First-principles data

We ran HSE06 (partly with r2SCAN force constants) + T-matrix and Boltzmann transport on Si_{i} in B3 aluminum arsenide (charge state +2, free-carrier scattering neglected, defect concentration 1 × 10²⁰ cm⁻³) (remark: the same calculation in r2SCAN missed its lab check on dopants that give free carriers; the defect's scattering is probably a little low) and found that its mean phonon relaxation rate due to defect scattering at 0.5 THz is 0.047 ns⁻¹, its mean phonon relaxation rate due to defect scattering at 1 THz is 1.9 ns⁻¹, its mean phonon relaxation rate due to defect scattering at 1.5 THz is 190 ns⁻¹, its mean phonon relaxation rate due to defect scattering at 2 THz is 79 ns⁻¹, its mean phonon relaxation rate due to defect scattering at 3 THz is 87 ns⁻¹ and its mean phonon relaxation rate due to defect scattering at 4 THz is 95 ns⁻¹.
When P_{In} in zinc-blende indium(III) arsenide (F-43m, cubic) (charge state +2, free-carrier scattering neglected, defect concentration 1 × 10²⁰ cm⁻³) is calculated with r2SCAN + T-matrix and Boltzmann transport (remark: this method missed its lab check on dopants that give free carriers; the defect's scattering is probably a little low; the host's gap nearly or wholly closes in this functional), the mean phonon relaxation rate due to defect scattering at 0.5 THz is 0.050 ns⁻¹, the mean phonon relaxation rate due to defect scattering at 1 THz is 1.7 ns⁻¹, the mean phonon relaxation rate due to defect scattering at 1.5 THz is 45 ns⁻¹ and the mean phonon relaxation rate due to defect scattering at 2 THz is 80 ns⁻¹.
We ran HSE06 (partly with r2SCAN force constants) + T-matrix and Boltzmann transport on Ca_{Zn} in zincite (zinc(II) oxide) (charge state 0, 1×10²⁰ defects per cm³) (remark: the same calculation in r2SCAN missed its lab check) and found that its mean phonon relaxation rate due to defect scattering at 1.5 THz is 2.7 ns⁻¹, its mean phonon relaxation rate due to defect scattering at 2 THz is 9.8 ns⁻¹, its mean phonon relaxation rate due to defect scattering at 3 THz is 30 ns⁻¹ and its mean phonon relaxation rate due to defect scattering at 4 THz is 13 ns⁻¹.
When Ni_{i} in zinc-blende GeSi (ordered cell, neutral defect density 1e20 cm⁻³) is calculated with HSE06 (partly with r2SCAN force constants) + T-matrix and Boltzmann transport (remark: the same calculation in r2SCAN missed its lab check; the real, disordered material conducts heat much less well; rough, as an atom is too loosely held to be harmonic), the mean phonon relaxation rate due to defect scattering at 0.5 THz is 0.0091 ns⁻¹, the mean phonon relaxation rate due to defect scattering at 1 THz is 0.20 ns⁻¹, the mean phonon relaxation rate due to defect scattering at 1.5 THz is 25 ns⁻¹, the mean phonon relaxation rate due to defect scattering at 2 THz is 6.1 ns⁻¹, the mean phonon relaxation rate due to defect scattering at 3 THz is 50 ns⁻¹ and the mean phonon relaxation rate due to defect scattering at 4 THz is 68 ns⁻¹.